DFT results

r2SCAN+U, scaled to measurement run on Ag2ZnCl4 (space group Fd-3m, No. 227) finished: energy of Mn²⁺'s emission from r2SCAN+U = 2.44 eV
r2SCAN+U, scaled to measurement run on MgZnSnO4 (space group I-42d, No. 122), ion: Mn2+ finished: energy of Mn²⁺'s emission from r2SCAN+U = 2.51 eV
r2SCAN+U, scaled to measurement run on CaAs2O6 (space group C2/c, No. 15) finished: energy of Mn²⁺'s emission from r2SCAN+U = 2.22 eV
r2SCAN+U, scaled to measurement run on cubic perovskite AgMgF3 (space group Pm-3m, No. 221) finished: energy of Mn²⁺'s emission from r2SCAN+U = 2.05 eV
r2SCAN+U, scaled to measurement run on CdI2-type zinc hydroxide finished: energy of Mn²⁺'s emission from r2SCAN+U = 1.64 eV
r2SCAN+U, scaled to measurement run on MgZn4Se5 (space group Imm2), ion: Mn2+ finished: energy of Mn²⁺'s emission from r2SCAN+U = 1.58 eV
r2SCAN+U, scaled to measurement run on MgGe(SO4)3 (space group R3c, No. 161) finished: energy of Mn²⁺'s emission from r2SCAN+U = 2.14 eV
r2SCAN+U, scaled to measurement run on SrMgSn2O6 (space group P42/nmc, No. 137) finished: energy of Mn²⁺'s emission from r2SCAN+U = 2.45 eV
r2SCAN+U, scaled to measurement run on KAg3Zn2Cl8 (space group P21/m, No. 11) finished: energy of Mn²⁺'s emission from r2SCAN+U = 2.32 eV
r2SCAN+U, scaled to measurement run on Mg8B12O25Te (space group P-43m) finished: energy of Mn²⁺'s emission from r2SCAN+U = 2.45 eV
r2SCAN+U, scaled to measurement run on magnesium aluminate (space group I41/amd, No. 141) finished: energy of Mn²⁺'s emission from r2SCAN+U = 2.24 eV
r2SCAN+U, scaled to measurement run on Sr8Zn4Ta3SbO20F4 (space group P-1, No. 2) finished: energy of Mn²⁺'s emission from r2SCAN+U = 1.51 eV
r2SCAN+U, scaled to measurement run on Na2CaCl4 (space group Pbam) finished: energy of Mn²⁺'s emission from r2SCAN+U = 2.03 eV
r2SCAN+U, scaled to measurement run on BaCaCdGa2GeO8 (space group Pc, No. 7) finished: energy of Mn²⁺'s emission from r2SCAN+U = 2.28 eV
r2SCAN+U, scaled to measurement run on ilmenite-type MgSnO3 (space group R-3) finished: energy of Mn²⁺'s emission from r2SCAN+U = 1.93 eV
r2SCAN+U, scaled to measurement run on Ca2Be(SO4)F4 (space group Amm2) finished: energy of Mn²⁺'s emission from r2SCAN+U = 2.54 eV